DFT results

Task: estimate the PW91 result for Ca substituting for Sr in SrPtSi in P213 (25% Ca).
Answer: density of states N(E) averaged over approximately E_F ± 0.4 eV 0.272 states/eV per atom

Task: estimate the GGA-PBE result for triclinic C1 N1 Ti2 in No. 2.
Answer: density of states N(E) averaged over approximately E_F ± 0.4 eV 0.309 states/eV per atom